Compound & Symmetry & Functional & Lowest ω_opt(Γ) (< 0 if imaginary) [cm⁻¹] \\
\hline
cubic Nb7Ru & No. 229 & MACE-MPA-0 (machine-learned potential) & 96.49 \\